Relaxed structures from a DFT study of interstitial N at the 90° Shockley partial in Ge (Fd-3m)

They can include metastable forms and reference structures, such as a clean host or a free molecule. Learned potentials proposed many of the starting structures, and made any amorphous part.

The defect in the dipole's cell (Ge576N), relaxed in r2SCAN:
577
Lattice="19.6782 -19.7375 0.0104 21.9969 19.7375 -0.0297 0 0 16.0607" pbc="T T T"
Ge 20.494 -16.856 0.026
Ge 22.778 -16.019 0.022
Ge 15.721 -13.565 0.019
Ge 22.689 -13.559 0.015
Ge 18.042 -12.74 0.021
Ge 24.969 -12.694 0.011
Ge 11.009 -10.298 0.018
Ge 18.019 -10.271 0.015
Ge 24.947 -10.249 0.006
Ge 20.342 -9.452 0.012
Ge 20.379 -6.987 0.013
Ge 15.734 -6.16 0.008
Ge 22.704 -6.163 0.007
Ge 29.585 -6.194 0.008
Ge 8.613 -6.147 0.014
Ge 8.528 -3.67 0.006
Ge 15.839 -3.69 0.01
Ge 22.816 -3.7 0.008
Ge 29.65 -3.747 0.002
Ge 36.278 -3.73 0.029
Ge 3.824 -2.881 0.03
Ge 18.214 -2.882 0.009
Ge 25.149 -2.876 -0.004
Ge 18.535 -0.43 0.021
Ge 1.119 0.414 0.046
Ge 20.876 0.41 0.01
Ge 7.669 2.916 0.002
Ge 21.159 2.865 0.008
Ge 35.486 2.853 -0.006
Ge 14.356 3.014 0.021
Ge 30.626 3.592 -0.018
Ge 23.505 3.694 0.007
Ge 37.805 3.705 -0.001
Ge 16.66 3.756 0.007
Ge 30.654 6.091 -0.015
Ge 16.722 6.192 0.007
Ge 23.614 6.158 0.004
Ge 33.003 6.934 -0.01
Ge 19.026 7.001 0.003
Ge 25.955 6.969 0.004
Ge 25.984 9.44 0.002
Ge 12.152 9.458 -0.011
Ge 19.046 9.45 0.007
Ge 14.467 10.215 0.001
Ge 21.349 10.28 0
Ge 28.317 10.257 0.006
Ge 14.44 12.636 0.011
Ge 21.311 12.74 0.002
Ge 28.29 12.736 -0.001
Ge 16.691 13.547 0.01
Ge 23.617 13.562 -0.001
Ge 23.515 16.024 0.001
Ge 18.867 16.838 0.018
Ge 31.967 -2.984 0.08
Ge 38.082 -0.461 0.077
Ge 3.485 -0.416 0.09
Ge 7.947 0.446 0.081
Ge 32.476 -0.551 0.261
Ge 13.919 0.637 0.281
N 34.215 -0.183 0.913
Ge 11.601 0.646 1.314
Ge 11.039 2.998 1.847
Ge 12.198 -6.085 1.949
Ge 12.235 -3.58 1.882
Ge 8.71 7.061 1.942
Ge 17.028 -16.854 2.029
Ge 19.327 -16.018 2.032
Ge 19.228 -13.557 2.025
Ge 26.117 -13.529 2.004
Ge 14.504 -12.789 2.028
Ge 21.532 -12.731 2.02
Ge 14.503 -10.294 2.016
Ge 21.504 -10.271 2.017
Ge 28.368 -10.254 1.985
Ge 16.842 -9.461 2.025
Ge 30.677 -9.497 2.008
Ge 9.84 -9.441 2.028
Ge 23.809 -9.435 2.015
Ge 30.665 -7.078 2.015
Ge 16.88 -6.981 2.027
Ge 23.846 -6.98 2.014
Ge 9.845 -6.93 2.017
Ge 32.975 -6.371 2.039
Ge 19.227 -6.169 2.022
Ge 26.157 -6.159 2.003
Ge 5.03 -3.69 2.042
Ge 19.342 -3.701 2.027
Ge 26.26 -3.702 2.004
Ge 21.695 -2.874 2.018
Ge 28.58 -2.907 2.013
Ge 7.353 -2.829 2.05
Ge 14.679 -2.82 1.993
Ge 22.009 -0.42 2.009
Ge 28.842 -0.449 1.986
Ge 17.49 0.416 2.043
Ge 24.402 0.394 1.976
Ge 39.333 0.413 1.996
Ge 31.726 2.775 2.043
Ge 4.257 2.885 2.022
Ge 17.72 2.873 2.018
Ge 24.673 2.853 1.997
Ge 34.177 3.531 2.007
Ge 27.065 3.632 1.993
Ge 20.042 3.699 2.014
Ge 6.503 3.765 1.986
Ge 13.269 3.893 2.001
Ge 27.134 6.117 1.996
Ge 34.164 6.052 2.003
Ge 20.148 6.158 2.01
Ge 13.297 6.299 2.012
Ge 29.495 6.914 2.019
Ge 15.61 7.024 2.014
Ge 22.467 6.989 2.008
Ge 29.509 9.42 2.008
Ge 15.612 9.451 2.021
Ge 22.5 9.454 2.009
Ge 17.902 10.278 2.01
Ge 24.821 10.277 2.006
Ge 17.859 12.725 2.013
Ge 24.793 12.746 2.009
Ge 20.149 13.551 2.012
Ge 27.115 13.577 2.007
Ge 20.044 16.003 2.013
Ge 22.323 16.846 2.004
Ge 21.991 19.309 1.998
Ge 32.971 -3.978 2.069
Ge 15.176 -0.389 2.089
Ge 4.659 0.432 2.098
Ge 31.165 0.357 2.095
Ge 35.215 -3.095 2.152
Ge 7.076 -0.358 2.204
Ge 34.53 -0.814 2.635
Ge 11.738 -0.36 3.616
Ge 11.129 -2.769 3.916
Ge 32.346 -0.746 3.916
Ge 9.884 3.85 3.868
Ge 9.869 6.274 3.925
Ge 20.503 -16.85 4.04
Ge 22.785 -16.01 4.039
Ge 15.737 -13.566 4.03
Ge 22.688 -13.555 4.029
Ge 18.055 -12.738 4.032
Ge 24.977 -12.721 4.021
Ge 11.007 -10.307 4.032
Ge 18.028 -10.273 4.027
Ge 24.945 -10.272 4.02
Ge 20.349 -9.452 4.024
Ge 13.333 -9.43 4.014
Ge 27.239 -9.447 4.001
Ge 20.389 -6.989 4.023
Ge 27.254 -7.011 4.015
Ge 13.351 -6.925 3.992
Ge 22.711 -6.156 4.02
Ge 29.556 -6.235 4.019
Ge 8.682 -6.059 4.034
Ge 15.714 -6.133 4.032
Ge 15.792 -3.652 4.039
Ge 22.834 -3.697 4.018
Ge 8.668 -3.536 4.029
Ge 3.797 -2.888 4.04
Ge 18.187 -2.868 4.032
Ge 25.162 -2.869 4.019
Ge 3.458 -0.423 4.044
Ge 25.483 -0.42 4.012
Ge 38.329 -0.438 4.038
Ge 1.125 0.42 4.023
Ge 20.873 0.41 4.032
Ge 36.031 0.426 4.047
Ge 28.18 2.787 4.032
Ge 35.512 2.846 4.006
Ge 14.292 2.903 3.984
Ge 21.17 2.866 4.015
Ge 7.617 3.015 4.02
Ge 16.606 3.702 4.02
Ge 23.519 3.691 4.002
Ge 37.824 3.708 4.004
Ge 16.7 6.155 4.02
Ge 23.625 6.16 4.007
Ge 32.998 6.92 4.014
Ge 19.009 6.977 4.015
Ge 25.97 6.974 3.999
Ge 12.158 7.066 4.017
Ge 19.037 9.431 4.015
Ge 12.151 9.485 4.02
Ge 26.003 9.455 4.005
Ge 14.468 10.233 4.037
Ge 21.341 10.264 4.018
Ge 28.342 10.288 4.009
Ge 21.305 12.723 4.019
Ge 28.338 12.787 4.007
Ge 23.607 13.552 4.014
Ge 23.499 16.013 4.013
Ge 18.909 16.827 4.034
Ge 36.365 -3.855 4.126
Ge 29.561 -3.807 4.054
Ge 31.861 -3.113 4.056
Ge 18.502 -0.414 4.087
Ge 27.86 0.326 4.091
Ge 14.033 0.441 4.069
Ge 30.605 3.559 4.088
Ge 30.649 6.066 4.055
Ge 14.452 12.653 4.054
Ge 16.745 13.461 4.068
Ge 8.045 0.627 4.306
Ge 10.354 0.635 5.35
Ge 10.918 2.976 5.876
Ge 19.228 -13.559 6.044
Ge 26.121 -13.508 6.043
Ge 14.543 -12.751 6.034
Ge 21.532 -12.734 6.039
Ge 14.522 -10.27 6.019
Ge 21.5 -10.274 6.035
Ge 28.387 -10.253 6.001
Ge 16.856 -9.45 6.031
Ge 30.687 -9.45 6.031
Ge 9.834 -9.446 6.037
Ge 23.803 -9.442 6.026
Ge 16.891 -6.98 6.027
Ge 23.837 -6.988 6.029
Ge 30.686 -7.024 6.036
Ge 9.841 -6.94 6.038
Ge 19.234 -6.169 6.027
Ge 26.144 -6.163 6.021
Ge 12.19 -6.093 6.015
Ge 5.014 -3.711 6.035
Ge 19.35 -3.707 6.025
Ge 26.253 -3.716 6.029
Ge 12.22 -3.59 5.992
Ge 21.697 -2.875 6.021
Ge 7.317 -2.823 6.026
Ge 28.534 -2.833 6.034
Ge 29.261 -0.466 5.997
Ge 21.993 -0.421 6.023
Ge 24.328 0.411 5.998
Ge 39.431 0.421 6.037
Ge 4.265 2.901 6.036
Ge 17.707 2.865 6.029
Ge 24.642 2.867 6.018
Ge 34.288 3.631 6.033
Ge 13.23 3.735 6.002
Ge 20.038 3.689 6.02
Ge 27.015 3.677 6.012
Ge 6.517 3.793 6.049
Ge 27.11 6.148 6.016
Ge 34.22 6.117 6.019
Ge 13.265 6.18 6.008
Ge 20.146 6.153 6.022
Ge 29.466 6.948 6.031
Ge 8.732 7.05 5.959
Ge 15.575 6.975 6.028
Ge 22.47 6.976 6.017
Ge 15.597 9.413 6.04
Ge 22.501 9.441 6.021
Ge 29.498 9.441 6.023
Ge 17.906 10.213 6.041
Ge 24.822 10.262 6.016
Ge 24.79 12.731 6.016
Ge 20.157 13.542 6.034
Ge 27.108 13.559 6.013
Ge 20.069 16.003 6.038
Ge 22.349 16.847 6.033
Ge 22.087 19.321 6.039
Ge 17.026 -16.858 6.052
Ge 19.326 -16.021 6.051
Ge 32.994 -6.265 6.067
Ge 32.984 -3.841 6.087
Ge 35.204 -2.892 6.057
Ge 14.634 -2.819 6.072
Ge 6.797 -0.385 6.133
Ge 34.994 -0.396 6.064
Ge 4.494 0.431 6.076
Ge 17.322 0.421 6.098
Ge 31.961 2.734 6.056
Ge 17.888 12.647 6.054
Ge 14.895 -0.351 6.207
Ge 32.574 0.291 6.186
Ge 10.218 -0.392 7.631
Ge 27.801 0.327 7.838
Ge 10.85 -2.804 7.924
Ge 9.886 3.838 7.917
Ge 15.733 -13.563 8.048
Ge 22.695 -13.555 8.047
Ge 24.974 -12.692 8.042
Ge 11.002 -10.303 8.045
Ge 18.02 -10.268 8.045
Ge 24.947 -10.248 8.036
Ge 13.339 -9.459 8.027
Ge 20.342 -9.45 8.042
Ge 27.248 -9.433 8.009
Ge 13.376 -6.969 8.005
Ge 20.375 -6.988 8.042
Ge 27.27 -6.993 8.022
Ge 15.731 -6.162 8.037
Ge 22.697 -6.163 8.035
Ge 29.574 -6.195 8.042
Ge 8.61 -6.144 8.043
Ge 29.595 -3.754 8.032
Ge 36.327 -3.8 8.034
Ge 8.525 -3.667 8.036
Ge 15.836 -3.692 8.037
Ge 22.807 -3.703 8.037
Ge 18.211 -2.885 8.034
Ge 25.13 -2.873 8.021
Ge 18.527 -0.432 8.039
Ge 25.432 -0.421 7.997
Ge 38.37 -0.437 8.049
Ge 20.862 0.411 8.017
Ge 36.075 0.385 8.039
Ge 28.161 2.783 7.997
Ge 35.524 2.813 8.047
Ge 7.667 2.916 8.033
Ge 21.155 2.866 8.033
Ge 14.357 3.011 8.049
Ge 30.595 3.532 8.008
Ge 23.501 3.694 8.025
Ge 37.823 3.709 8.035
Ge 16.662 3.752 8.035
Ge 30.643 6.051 8.015
Ge 16.724 6.188 8.036
Ge 23.611 6.158 8.031
Ge 9.862 6.261 7.968
Ge 32.985 6.925 8.013
Ge 12.162 7.035 8.008
Ge 19.033 6.986 8.039
Ge 25.951 6.971 8.027
Ge 19.057 9.431 8.049
Ge 25.981 9.442 8.03
Ge 12.158 9.457 8.01
Ge 14.463 10.242 8.044
Ge 21.356 10.271 8.033
Ge 28.314 10.258 8.031
Ge 21.324 12.729 8.038
Ge 28.287 12.738 8.028
Ge 16.728 13.499 8.03
Ge 23.627 13.557 8.032
Ge 23.531 16.019 8.037
Ge 18.901 16.829 8.038
Ge 20.509 -16.851 8.061
Ge 22.789 -16.014 8.055
Ge 18.051 -12.735 8.051
Ge 31.911 -3.031 8.126
Ge 3.835 -2.88 8.065
Ge 3.518 -0.413 8.136
Ge 1.171 0.422 8.104
Ge 7.935 0.446 8.114
Ge 14.441 12.674 8.066
Ge 13.922 0.634 8.309
Ge 32.435 -0.675 8.55
Ge 11.601 0.645 9.342
Ge 34.724 -0.638 9.749
Ge 12.234 -3.58 9.911
Ge 28.71 -0.431 9.946
Ge 11.04 2.998 9.877
Ge 26.121 -13.528 10.035
Ge 14.498 -10.3 10.044
Ge 21.501 -10.273 10.046
Ge 28.375 -10.251 10.012
Ge 30.691 -9.501 10.029
Ge 23.804 -9.439 10.045
Ge 30.682 -7.083 10.029
Ge 23.834 -6.986 10.042
Ge 9.842 -6.927 10.044
Ge 26.142 -6.167 10.03
Ge 12.197 -6.085 9.978
Ge 26.234 -3.712 10.029
Ge 35.215 -3.016 10.049
Ge 21.675 -2.879 10.043
Ge 14.68 -2.82 10.023
Ge 21.934 -0.42 10.043
Ge 24.284 0.41 9.997
Ge 17.722 2.869 10.047
Ge 24.643 2.861 10.031
Ge 34.154 3.533 10.02
Ge 20.043 3.694 10.047
Ge 27.032 3.655 10.017
Ge 6.506 3.766 10.02
Ge 13.271 3.892 10.03
Ge 27.12 6.133 10.029
Ge 34.148 6.054 10.018
Ge 20.15 6.152 10.049
Ge 13.299 6.298 10.04
Ge 29.485 6.916 10.036
Ge 15.612 7.021 10.042
Ge 22.469 6.987 10.04
Ge 8.714 7.064 9.971
Ge 15.616 9.448 10.048
Ge 29.505 9.422 10.032
Ge 22.502 9.451 10.045
Ge 17.908 10.271 10.047
Ge 24.823 10.276 10.039
Ge 24.795 12.745 10.046
Ge 20.157 13.548 10.044
Ge 27.116 13.578 10.041
Ge 20.057 16.001 10.04
Ge 22.335 16.844 10.039
Ge 17.046 -16.853 10.062
Ge 19.339 -16.014 10.066
Ge 19.232 -13.555 10.056
Ge 14.496 -12.797 10.051
Ge 21.534 -12.732 10.052
Ge 16.836 -9.466 10.054
Ge 9.835 -9.436 10.052
Ge 16.874 -6.986 10.057
Ge 32.975 -6.302 10.107
Ge 19.218 -6.174 10.051
Ge 32.959 -3.882 10.136
Ge 5.031 -3.689 10.08
Ge 19.328 -3.706 10.057
Ge 28.543 -2.905 10.052
Ge 7.354 -2.828 10.085
Ge 15.178 -0.389 10.119
Ge 17.495 0.413 10.072
Ge 39.407 0.424 10.061
Ge 31.69 2.744 10.087
Ge 4.26 2.886 10.059
Ge 17.87 12.717 10.051
Ge 22.04 19.309 10.059
Ge 7.075 -0.357 10.247
Ge 4.659 0.432 10.154
Ge 31.028 0.336 10.272
Ge 11.742 -0.36 11.646
Ge 35.786 0.37 11.772
Ge 11.132 -2.768 11.947
Ge 9.887 3.85 11.899
Ge 24.934 -10.287 12.048
Ge 27.227 -9.472 12.028
Ge 13.332 -9.429 12.042
Ge 27.228 -7.044 12.035
Ge 13.35 -6.925 12.021
Ge 29.538 -6.317 12.031
Ge 22.696 -6.168 12.048
Ge 29.556 -3.913 12.033
Ge 22.804 -3.709 12.047
Ge 25.126 -2.885 12.037
Ge 25.334 -0.424 12.022
Ge 38.178 -0.436 11.979
Ge 27.648 0.379 11.971
Ge 35.479 2.834 11.995
Ge 14.294 2.904 12.015
Ge 16.61 3.697 12.049
Ge 23.508 3.698 12.041
Ge 37.803 3.687 12.024
Ge 16.703 6.149 12.047
Ge 23.622 6.166 12.045
Ge 9.871 6.274 11.955
Ge 32.988 6.933 12.031
Ge 25.965 6.983 12.036
Ge 12.161 7.064 12.046
Ge 12.153 9.482 12.048
Ge 26.002 9.461 12.042
Ge 28.342 10.29 12.037
Ge 28.34 12.788 12.038
Ge 18.895 16.847 12.037
Ge 20.5 -16.855 12.078
Ge 22.782 -16.016 12.074
Ge 15.721 -13.582 12.055
Ge 22.682 -13.563 12.061
Ge 18.042 -12.751 12.059
Ge 24.971 -12.733 12.052
Ge 11.002 -10.298 12.054
Ge 18.019 -10.283 12.056
Ge 20.34 -9.462 12.054
Ge 20.377 -6.998 12.053
Ge 8.684 -6.059 12.066
Ge 15.713 -6.133 12.062
Ge 36.329 -3.773 12.084
Ge 15.789 -3.652 12.071
Ge 8.671 -3.537 12.062
Ge 31.796 -3.044 12.146
Ge 3.793 -2.888 12.079
Ge 18.183 -2.87 12.066
Ge 3.446 -0.424 12.105
Ge 18.489 -0.415 12.13
Ge 1.102 0.415 12.104
Ge 14.038 0.441 12.1
Ge 20.853 0.411 12.085
Ge 28.146 2.815 12.054
Ge 21.162 2.865 12.055
Ge 7.62 3.015 12.053
Ge 30.584 3.591 12.109
Ge 30.633 6.09 12.077
Ge 19.009 6.98 12.052
Ge 19.035 9.437 12.056
Ge 14.471 10.226 12.061
Ge 21.34 10.267 12.053
Ge 14.454 12.646 12.079
Ge 21.301 12.728 12.057
Ge 16.719 13.52 12.063
Ge 23.604 13.554 12.051
Ge 23.493 16.015 12.053
Ge 8.051 0.627 12.342
Ge 31.178 -0.689 12.54
Ge 10.36 0.635 13.381
Ge 28.922 -0.652 13.756
Ge 34.868 -0.442 13.819
Ge 10.921 2.977 13.907
Ge 14.525 -10.26 14.048
Ge 28.382 -10.261 14.031
Ge 26.122 -6.207 14.045
Ge 12.192 -6.093 14.046
Ge 26.188 -3.768 14.048
Ge 12.222 -3.59 14.023
Ge 28.495 -3.032 14.026
Ge 35.15 -2.905 14.049
Ge 13.232 3.738 14.033
Ge 27.008 3.684 14.05
Ge 34.297 3.69 14.032
Ge 13.265 6.184 14.04
Ge 34.222 6.158 14.032
Ge 8.729 7.043 13.99
Ge 27.109 13.557 14.046
Ge 16.99 -16.871 14.078
Ge 19.3 -16.041 14.079
Ge 19.209 -13.576 14.073
Ge 26.119 -13.512 14.074
Ge 14.548 -12.738 14.06
Ge 21.516 -12.75 14.069
Ge 21.486 -10.289 14.065
Ge 23.791 -9.462 14.055
Ge 30.684 -9.469 14.063
Ge 9.838 -9.445 14.069
Ge 16.858 -9.447 14.061
Ge 16.892 -6.978 14.059
Ge 23.816 -7.011 14.057
Ge 30.678 -7.048 14.062
Ge 9.844 -6.94 14.07
Ge 32.983 -6.293 14.083
Ge 19.234 -6.169 14.06
Ge 32.951 -3.874 14.11
Ge 5.014 -3.713 14.069
Ge 19.347 -3.707 14.06
Ge 21.694 -2.877 14.058
Ge 7.317 -2.826 14.059
Ge 14.635 -2.818 14.105
Ge 21.987 -0.423 14.075
Ge 4.501 0.431 14.116
Ge 17.32 0.422 14.141
Ge 24.32 0.419 14.058
Ge 32.581 0.423 14.104
Ge 39.197 0.387 14.085
Ge 31.968 2.836 14.069
Ge 4.265 2.899 14.069
Ge 17.705 2.866 14.064
Ge 24.636 2.873 14.055
Ge 20.036 3.691 14.058
Ge 6.517 3.79 14.08
Ge 20.145 6.154 14.058
Ge 27.111 6.155 14.051
Ge 15.579 6.968 14.053
Ge 22.468 6.98 14.054
Ge 29.464 6.965 14.062
Ge 15.6 9.402 14.06
Ge 22.5 9.444 14.056
Ge 29.497 9.452 14.053
Ge 17.889 10.256 14.064
Ge 24.822 10.264 14.051
Ge 17.852 12.708 14.075
Ge 24.789 12.733 14.051
Ge 20.136 13.56 14.061
Ge 20.034 16.022 14.063
Ge 22.319 16.855 14.063
Ge 21.942 19.316 14.076
Ge 6.802 -0.387 14.169
Ge 14.893 -0.35 14.243
Ge 10.225 -0.393 15.66
Ge 27.97 0.335 15.896
Ge 35.674 0.386 15.932
Ge 9.886 3.838 15.947
Ge 27.249 -9.432 16.039
Ge 13.379 -6.966 16.037
Ge 10.852 -2.805 15.954
Ge 25.538 -0.43 15.995
Ge 28.215 2.808 16.01
Ge 9.861 6.26 16
Ge 12.159 7.035 16.043
Ge 13.345 -9.453 16.059
Ge 27.275 -6.989 16.053
